First-principles data

| compound | symmetry | functional | remark | result |
|---|---|---|---|---|
| PtS2 | Fd-3m | r2SCAN meta-GGA | - | frequency of the lowest Γ-point optical mode (negative values denote imaginary frequencies) 94.41 cm-1 |
| LiSr2NaCl6 | R3 | vdW-DF2 | - | reciprocal of the direction-averaged inverse hole effective mass 1.662 m_e |
| NbMo2C2N | Amm2 | DFT (PBEsol) | without LO-TO splitting | highest phonon wavenumber at q = 0 (without LO–TO splitting) 633 cm-1 |
| SnGe5S2Te4 | Cm | HSE06 hybrid DFT | - | V/N 26.4 Å3/atom |